Simulation summary

With r2SCAN, we obtain for Ga_In (site 2 of 4) in As2 In7 P5 (space group I-4m2) (site fraction 1/14) a cell parameter a of 4.197 Å, a c lattice constant of 41.47 Å, an avg. dopant–NN distance (4 neighbors) of 2.437 Å and a volumetric strain based on volume per atom of -1.619 %.
With LDA, we obtain for a free-standing 2D crystal of Pt1 Se6 Sn1 Ti1 (space group P312) (number of layers: 2) (remark: doubtful: the gap is so narrow that the bands may be inverted) an average electron effective mass of 0.67 m₀.
Calculations on Al1 Au1 (space group P-6m2) with r²SCAN+D4 yield a density of electronic states g(E) within roughly 0.4 eV on either side of the Fermi level of 0.282 states/eV per atom.
With MACE-MPA-0 (machine-learned potential), we obtain for Co1 Ru1 Sc1 Zr1 (space group P4mm) an atomic volume of 16.5 Å^3/atom.
Calculations on InGaAl3As5 (space group Cm) with PBEsol yield an atomic volume of 23.8 Å^3/atom.
Calculations on a (11-20)-oriented surface of Lu1 Na1 Se2 (space group R-3m) (6.0 Å thick film) with LDA (remark: doubtful: it includes the strain energy of another functional's geometry) yield a γ_surf of 0.95 J m-2.
Calculations on a neutral O interstitial in Cu3ZnTe4 (space group P-43m) (32-atom cell, from the pure elements) with r²SCAN+D4 (remark: doubtful) yield a defect formation energy of -0.63 eV.
Calculations on the (100) surface of Cu3In (space group I4/mmm) (9.5 Å film) with HSE06 yield a calculated band gap of 0.00 eV.
With PBEsol, we obtain for Li_Zn in Bi1 Y5 Zn2 (space group I4/mcm) (site fraction 1/8) a substitution energy E_sub of 1.27 eV.
Calculations on Ga_Sn (7-fold site) in Co3 Sn7 (space group Im-3m) (site fraction 1/28) with HISS yield a density of electronic states g(E) within roughly 0.4 eV on either side of the Fermi level of 0.248 states/eV per atom.
Calculations on W_Nb⁰ in C3 Nb1 Ta1 W2 (space group R3m) (28 atoms/cell) with HSE06 yield a density of electronic states g(E) within roughly 0.4 eV on either side of the Fermi level of 0.378 states/eV per atom.
With HSE06, we obtain for As_N in Ac1 N4 P1 Zn2 (space group I-42m) (site fraction 1/16) (remark: doubtful: it includes the strain energy of another functional's geometry) a substitution energy E_sub of 2.42 eV.
With AM05, we obtain for V_Sr⁰ in H5 Ni1 Sr2 (space group I4mm) (32-site supercell, all Δμ = 0 relative to the elemental phases) (remark: doubtful: it includes the strain energy of another functional's geometry) a defect formation energy of 1.85 eV.
With LDA, we obtain for V_Ni⁰ (site 3 of 3) in Al4 Ni5 Zr1 (space group P4/mmm) (40 atoms/cell) a density of electronic states g(E) within roughly 0.4 eV on either side of the Fermi level of 0.567 states/eV per atom.
With r²SCAN+D3(BJ), we obtain for In_Al in Al1 Au2 Pd2 (space group I4/mmm) (site fraction 1/5) a substitution energy E_sub of 1.29 eV.
Calculations on a neutral Ru vacancy (next to 6 Hf and 2 Zr) in Hf3ZrRu4 (space group Pmmm) (32-atom cell) with r2SCAN yield a density of electronic states g(E) within roughly 0.4 eV on either side of the Fermi level of 0.281 states/eV per atom.